Simulation summary

crystal & space group & system & observed & method & remark & workfunction [eV] \\
\hline
IrAg$_{2}$Zn$_{8}$(001) & Immm & 17.0 Å film & - & HSE & - & 3.93 \\
Ca$_{4}$IrPt(001) & C2/c & 7.8 Å film & - & MS-PBEl & - & 2.86 \\
Au$_{5}$Al & - & (10$\bar{1}$0)-oriented film, about 13 Å thick ({11-20} on the underlying hexagonal axes), with Hg for the outermost Au & - & r²SCAN & - & 4.45 \\
Ta4GeSi & P4/mcc & (101) surface, 3.9 Å film & - & GGA-PBEsol & - & 4.28 \\
Sr$_{2}$PtAl(11$\bar{2}$0) & R3m & 8.7 Å film & - & HSE & - & 3.00 \\
NbPt$_{6}$Ni$_{2}$(100) & C2/m & 16.5 Å film & - & HSE12s & - & 5.07 \\
Ru3PtAl4 & R-3m & (11-20) surface, 6.3 Å film & - & GGA-PBEsol & - & 4.84 \\
W5Mo4 & C2/m & (100) surface, 14.1 Å film & - & r²SCAN & - & 4.00 \\
Al$_{12}$Si(001) & Im$\bar{3}$ & 3.8 Å film & - & HSE & - & 3.91 \\
SrPd$_{2}$Sb(001) & Pnma & 9.5 Å film & - & r2SCAN+SOC & - & 3.54 \\
LaRuPdSi$_{2}$(100) & I$\bar{4}$m2 & 6.2 Å film & - & HSE & - & 3.79 \\
VCr2 & I4/mmm & (001) surface, 4.3 Å film & - & r²SCAN & doubtful & 3.62 \\
LaAuCuGa$_{2}$(110) & P4/nmm & 8.7 Å film & - & SOGGA & - & 3.86 \\
V2SnPt2Se10 & Cm & sheet, 1 layer & - & rVV10 & - & 5.52 \\
Hf2CuGe2 & C2/m & (001) surface, 8.6 Å film & - & GGA-PBEsol & - & 3.96 \\
PtNi2 & - & (010) film, about 11 Å thick, with Co for the outermost Ni & - & HSE & - & 4.85 \\
NiCu$_{2}$Al$_{2}$(010) & Cm & 7.1 Å film & - & HSE & - & 4.40 \\
Y2RhSi2 & C2/m & (010) surface, 4.2 Å film & - & WC & - & 2.84 \\
fcc palladium(311) & - & 5.8 Å film & Pd (fcc (A1), Fm-3m): work function 4.99 eV & GGA-PBEsol & - & 5.06 \\
Zr$_{3}$Ir$_{2}$AuAl$_{3}$(10$\bar{1}$0) & P$\bar{6}$2m & 18.9 Å film & - & HSE & - & 3.95 \\
ScZr$_{2}$N$_{3}$ & - & (10$\bar{1}$0)-oriented film, about 11 Å thick ({211} on the underlying cubic axes), with P for the outermost N & - & GGA-PBEsol & - & 4.19 \\
AgS$_{2}$ & Fmmm & two-dimensional structure, 2 layers & - & rVV10 & - & 5.51 \\
Ag$_{2}$CuAl$_{4}$(110) & Imm2 & 11.3 Å film & - & r²SCAN & - & 4.35 \\
RbCo$_{2}$Se$_{2}$(101) & I4/mmm & 11.0 Å film & - & r²SCAN & doubtful & 3.74 \\
YCo2Si2 & I4/mmm & (100) surface, 5.7 Å film & - & r²SCAN & - & 4.17 \\
CaLa$_{2}$Pt$_{2}$PdSn$_{3}$(110) & Amm2 & 7.9 Å film & - & r²SCAN & - & 2.96 \\
PdIn(100) & C2/m & 17.7 Å film & - & HSE & - & 4.15 \\
InSe2 & - & neutral Se vacancy (next to 3 In) in a sheet, 24-atom cell & - & r2SCAN+D3(BJ)-ATM & doubtful & 6.19 \\
TaW$_{2}$S$_{3}$Se$_{3}$ & Cm & two-dimensional structure, 1 layer & - & mBEEF & doubtful & 5.50 \\
Y$_{4}$Au$_{3}$Zn(110) & P4/mmm & 5.0 Å film & - & r²SCAN & - & 3.40 \\
YCoSn(100) & Pnma & 10.8 Å film & - & GGA-PBEsol & - & 4.33 \\
Cu3InSe4 & I-42m & (100) surface, 14.0 Å film & - & HISS & - & 5.57 \\